Formula  Space group  Case  Method  Remark  Result
adatom on Co(0001)  -  added Co atom (originally bonded to 3 Co) carrying 2 tfac (tfac = trifluoroacetylacetonate), 1.31 nm² cell  r2SCAN+rVV10  crowded by its periodic images  Co Bader charge 1.01 e; total Bader charge on the ligands -3.06 e; outward shift of the Co atom 0.20 angstrom; shortest bond distance from the Co atom to the surface 2.35 angstrom; residual coordination number of the Co atom to the surface 4
rutile TiO2 with 1 Ga for Ti and 1 Cl for O in 8 formula units  -  lowest arrangement found, stress-free, space group Cm, the ideal rutile cell's axes a ≤ b  r2SCAN+rVV10  this method missed its lab check; the cell is polar, so this may be a frozen ferroelectric's response; undoped rutile TiO2 comes out much too soft  soft TO mode frequency for E ∥ a 53 cm-1; soft-mode frequency (E ∥ b) 53 cm-1; polar soft-mode frequency ωSM along c 125 cm-1; fraction of the a-axis ionic permittivity due to the soft mode 0.37; fractional soft-mode contribution to ε_ion along b 0.37; fraction of the c-axis ionic permittivity due to the soft mode 0.36
4H-silicon carbide  -  Ga at the C position (GaC), 4H polytype, hexagonal (h) C site, charge +1, 2 unpaired electrons, no free-carrier scattering, 1e20 defects/cm³, averaged over directions  r2SCAN + T-matrix and Boltzmann transport  this method missed its lab check on dopants that give free carriers; leaves out scattering by the defect's spin or reorientation  κ_lat at room temperature with the defects modeled as pure mass disorder 206 W/m·K
H2S adsorbed on hydroxylated wurtzite ZnO(0001), with 5.6 bridging OH per nm²  -  coverage 0.92 per nm², intact  rev-vdW-DF2//r2SCAN+rVV10  not checked against measurements; the slab has an unscreened polarization field; at best metastable, as a reacted form is lower in r2SCAN+rVV10; a bond of the surface opens  adsorption energy, defined as E(adsorbate/surface) − E(surface) − E(free adsorbate) -0.43 eV
c-HfO₂ (111) slab in vacuum (Fm-3m, 5 cation layers)  -  at -1.5% biaxial strain, bare, held to its symmetry  r2SCAN+rVV10  not checked against measurements  E_rel of the parent bulk at equal strain (ref. unstrained bulk m-phase, P21/c) 218.8 meV per cation
Ir(111), with a quarter layer of O in fcc hollows (2×2)  -  C atom (bonded to 2 H, and to 3 Ir of the surface) of intact adsorbed CH2, coverage 0.98 per nm²  RPBE ΔSCF on r2SCAN+rVV10 geometries  partly dissociated, with a bond stretched by over 18%; at best metastable, as a reacted form is lower  C 1s XPS peak position on a Fermi-referenced binding-energy scale calibrated with one measured line 284.30 eV
α-arsenic(III) selenide  -  B at the Se position (BSe), on the 4e site with 2 As neighbours at a mean 2.41 Å  DD-RSH-CAM  -  nearest-neighbour B–Se distance, charge state +1 2.02 angstrom; displacement of B from the lattice site in charge state +1 1.84 angstrom; nearest-neighbour B–Se distance, charge state -1 2.01 angstrom; displacement of B from the lattice site in charge state -1 2.02 angstrom
the reaction CH3CH(CH)NC(CH3)NCH(CH3)CH3* → CH3CH(CH3)NC(CH3)N* + CH3CHCH* on Al/Co-terminated CoAl(110)  -  -  RPBE//rev-vdW-DF2  the program warned about an electronic state  activation barrier relative to the adsorbed reactant 0.80 eV
gaseous SiMeI3  -  name: triiodo(methyl)silane  r2SCAN-D4//ωB97X-D3(BJ)  not checked against measurements  vertical ionization energy 8.77 eV; adiabatic ionisation energy to the rearranged cation 8.83 eV; electron affinity at the fixed neutral geometry 0.32 eV; adiabatic EA 1.50 eV; anion VDE 2.47 eV
the reaction BH2Br* → BHBr* + H* on Mo(321)  -  -  rev-vdW-DF2  this method missed its lab check  activation barrier relative to the adsorbed reactant 0.61 eV; apparent activation barrier, referenced to the gas-phase reactant -2.35 eV
vapor-phase oxidative addition (OA) step IrCl(CO)₂ + H₂ → IrH₂Cl(CO)₂  -  -  r2SCAN-D4//ωB97X-D3(BJ)  the same calculation in ωB97M-V missed its lab check on transition metals' reaction enthalpies  ΔH_rxn at 298 K -59.8 kJ/mol
zinc blende ZnO doped with 50% Mg on the cation sites  -  stress-free, one quasi-random Zn24Mg24O48 cell  LDA  not checked against measurements  energy difference from the wurtzite phase, E − E_wurtzite 31.4 meV per formula unit
c-silicon  -  substitutional Ir (IrSi), charge 0, spin 1/2, about C3v symmetry, nucleus: Si with 4 Si at 2.35 to 2.36 Å, 7.62 Å from the atom with the most spin, mean of 3 alike  r2SCAN on HSE06 geometries  rough, as it's sensitive to the k-mesh; the isotropic part lacks core polarization  Fermi-contact hyperfine coupling a for silicon-29 -6.10 MHz; silicon-29 dipolar hyperfine coupling constant (A∥ − A_iso)/2 -1.15 MHz
self-trapped holes (peroxide, charge state +2) in amorphous In-Ga-O (In:Ga = 1:5)  -  on atoms within a few Å of an O site at the top of the valence band, originally bonded to Ga at 1.77 Å, Ga at 1.81 Å, Fermi level at the conduction band minimum, against the perfect film  DD-PBE0  a learned potential made the glass; not checked against measurements, and a related check on crystals missed; one site in one model  E_form, charge state +2 4.99 eV
amorphous oxide with a metal composition of In:Ga:Zn = 1:1:2  -  Zn atom (bonded to 5 O; 3.16 Å from the defect) at interstitial H (charge -1; as H on metal; nearest metals In at 1.8 Å, In at 1.9 Å, Zn at 2.2 Å, Zn at 2.9 Å and Zn at 3.2 Å)  r2SCAN  such values missed their lab check; a learned potential made the glass; usually not the lowest form at this charge; includes a lasting rearrangement of the glass  ⁶⁷Zn C_Q -6.5 MHz; EFG tensor asymmetry 0.52
AlAs (aluminum arsenide)  F-43m, No. 216  ISF lying in the (111) plane  PBEsol on r2SCAN geometries  -  fault energy per unit area 18.4 mJ/m²